Formula	Space group	Case	Method	Remark	Result
Sr2Cu2MgO2Se2	I4/mmm	-	r2SCAN	-	orientationally averaged effective hole mass (harmonic average) 0.660 m₀
Nb2O5 (niobia)	P-1	at 12 GPa	rev-vdW-DF2	-	orientationally averaged effective hole mass (harmonic average) 1.036 m₀
SnCd2ZnSe4	P1	-	TM	-	orientationally averaged effective hole mass (harmonic average) 0.728 m₀
C10H24As2O4	C2/m	-	rVV10	doubtful	orientationally averaged effective hole mass (harmonic average) 1.636 m₀
CsAgS3	C2/c	-	r2SCAN	doubtful	orientationally averaged effective hole mass (harmonic average) 1.883 m₀
KBaSb	F-43m	-	SOGGA	doubtful	orientationally averaged effective hole mass (harmonic average) 1.032 m₀
Ga4AlAsP4	Imm2	+2.25% shear strain between [100] and [010]	SCAN+rVV10	-	orientationally averaged effective hole mass (harmonic average) 0.237 m₀
ZrPt2Se6	C2/m	+2.4% biaxial strain in the (001) plane	rev-vdW-DF2	doubtful: the gap is so narrow that the bands may be inverted	orientationally averaged effective hole mass (harmonic average) 0.375 m₀
K2PdHg2Cl8	C2/m	-	r2SCAN	-	orientationally averaged effective hole mass (harmonic average) 3.278 m₀
C2H4P4	Cc	at 3 GPa	MGGAC	-	orientationally averaged effective hole mass (harmonic average) 1.230 m₀
Cs2HfBr5I	I4mm	-	TASK	-	orientationally averaged effective hole mass (harmonic average) 0.979 m₀
Ba2La2O5	P21/c	+1.5% biaxial strain in the (001) plane	PBEsol	doubtful	orientationally averaged effective hole mass (harmonic average) 3.271 m₀
C18H16S2	P21/c	-	PBEsol+D3	doubtful	orientationally averaged effective hole mass (harmonic average) 2.921 m₀
Ba2SbBr	R-3m	-	r2SCAN	doubtful	orientationally averaged effective hole mass (harmonic average) 0.718 m₀
Ga2Al4P5As	P3m1	-	PBEsol+SOC	-	orientationally averaged effective hole mass (harmonic average) 0.344 m₀
MgO (magnesia)	Pm-3m	at 12 GPa	r2SCAN	-	orientationally averaged effective hole mass (harmonic average) 1.069 m₀
WMo2Se6	P-6m2	+3% biaxial strain in the (0001) plane	GFN1-xTB (tight binding)	doubtful: it relaxed to a cell whose proportions differ from the given one's by over 8%	orientationally averaged effective hole mass (harmonic average) 0.609 m₀; strain energy E_s 17.63 meV/atom; average in-plane stress (tensile positive) 4.468 GPa
Cd2Pb3O8	C2/m	on the lattice of Cd2Sn3O8	r2SCAN	doubtful	orientationally averaged effective hole mass (harmonic average) 1.901 m₀
C9H3F2NO2S	C2/c	-	HSE06+D3(BJ)	doubtful	orientationally averaged effective hole mass (harmonic average) 4.424 m₀
XeC2O4F2	C2/m	-	HSE06+D3(BJ)	doubtful	orientationally averaged effective hole mass (harmonic average) 7.113 m₀
MgBeGe2P4	I-4	-	MS0	-	orientationally averaged effective hole mass (harmonic average) 0.357 m₀
CClN	I4mm	-	N12	doubtful	orientationally averaged effective hole mass (harmonic average) 2.006 m₀
Ba2CrNbO6	Fm-3m	+0.8% uniaxial strain along [111]	r2SCAN+rVV10	not the ground state; doubtful	orientationally averaged effective hole mass (harmonic average) 2.892 m₀
pyrite-type GeN2	-	-	MS2	doubtful	orientationally averaged effective hole mass (harmonic average) 0.501 m₀
Ba3Al2O6	I4/mmm	-	r2SCAN+D3(BJ)	-	orientationally averaged effective hole mass (harmonic average) 1.151 m₀
Cd2ZnWO6	P21/c	-	PBEsol	-	orientationally averaged effective hole mass (harmonic average) 0.684 m₀
Lu2CoCuO6	R-3	-	r2SCAN	-	orientationally averaged effective hole mass (harmonic average) 1.882 m₀; largest on-site spin moment 0.808 μB
Ga6AlPSb6	Imm2	-2% biaxial strain in the (001) plane	r2SCAN	-	orientationally averaged effective hole mass (harmonic average) 0.181 m₀; strain energy E_s 7.026 meV/atom; average in-plane stress (tensile positive) -2.109 GPa
LiAlZr2O6	Pmm2	-	PBEsol	doubtful	orientationally averaged effective hole mass (harmonic average) 1.805 m₀
CsHTe	P21/m	-	SCAN	-	orientationally averaged effective hole mass (harmonic average) 0.860 m₀
InAlP2	P3m1	-	PBEsol	-	orientationally averaged effective hole mass (harmonic average) 0.297 m₀
2H-barium nickelate	-	-2% biaxial strain in the (0001) plane	PBEsol	-	orientationally averaged effective hole mass (harmonic average) 1.754 m₀; average in-plane stress (tensile positive) -4.987 GPa